Calculated properties

| Formula | Symmetry | Case | Functional | Remark | Result |
|---|---|---|---|---|---|
| Ga₂ZnCuRh₄ | P4/mmm, No. 123 | neutral antisite Zn on the Rh sublattice, 32-atom supercell, referenced to the pure elements | DFT-HSE06 | doubtful: it includes the strain energy of another functional's geometry | E_form 0.44 eV |
| HgPb₇Te₈ | Pmmm, No. 47 | Sb dopant on a Pb site (site 2 of 4), 1/14 substitution | mBEEF | - | calculated E_LUMO − E_HOMO 0.000 eV |
| SnZnAgZr | Pmmm, No. 47 | neutral antisite Zr on the Zn sublattice, 32-atom supercell, referenced to the pure elements | r²SCAN+rVV10 | - | E_form 0.24 eV |
| AlNaPo₂ | I4/mcm, No. 140 | (101) slab, slab thickness = 5.3 Å | mBEEF | - | VBM depth below vacuum 4.96 eV |
| ZnAgScY | F4̄3m, No. 216 | - | PET-OMAD-S (machine-learned potential) | - | polycrystalline longitudinal elastic wave velocity v_l 4.197 km s⁻¹; transverse wave speed c_T in a polycrystalline solid 2.085 km s⁻¹; Debye temperature from elastic wave velocities 254.0 K |
| SrPt3Si2 | P63/mmc | (10-10) surface, 10.9 Å film | DFT-PBEsol | - | D(E) averaged from about 0.2 eV below to about 0.2 eV above E_F 0.532 states/eV per atom |
| B2 AlIr | Pm3̄m, No. 221 | Pb dopant on an Al site, doped with 12.5% lead | DFT-PBEsol | - | D(E) averaged from about 0.4 eV below to about 0.4 eV above E_F 0.563 states/eV per atom |
| ordered Ba₀.₅Sr₀.₅AgAs₀.₅Sb₀.₅ | Imm2, No. 44 | - | MACE-MPA-0 (machine-learned potential) | - | G_H 24.50 GPa; isotropic Young's modulus in the Voigt–Reuss–Hill (VRH) scheme 61.12 GPa; highest zone-center phonon frequency of the computed cell 166.0 cm-1; excess enthalpy over a mechanical mixture of P6̄m2 Ba₂Ag₂AsSb and P6̄m2 Sr₂Ag₂AsSb 7.186 meV per atom; Poisson's ratio (Voigt–Reuss–Hill average) 0.247; polycrystalline longitudinal elastic wave velocity v_l 3.441 km s⁻¹ |
| Fe3Pd5 | P4/mmm | Cu substituting for Fe (site 1 of 2), 16.7% Cu | DFT-PBEsol | - | D(E) averaged from about 0.4 eV below to about 0.4 eV above E_F 0.765 states/eV per atom; near-E_F spin polarization -45.59 %; total spin moment m_s of the cell 18.13 μB; highest spin magnetic moment among all atomic sites 3.265 μB |
| Rh₃Ti₅ | P6₃/mcm, No. 193 | Mo dopant on a Ti site (8-fold site), 1/20 substitution | DFT-HSE06 | - | substitution energy E_sub 0.49 eV |
| Ir₅Ru₄ | I4/mmm, No. 139 | neutral Ru monovacancy, Ru-rich case, periodic cell with 27 atoms | r²SCAN+SOC | doubtful: it includes the strain energy of another functional's geometry | E_form 2.56 eV |
| Ni₂Y₂O₇ | Fd3̄m, No. 227 | P dopant on an O site (next to 2 Ni), 1/28 substitution | r²SCAN+rVV10 | - | total spin moment m_s of the cell 5 μB; highest spin magnetic moment among all atomic sites 0.878 μB |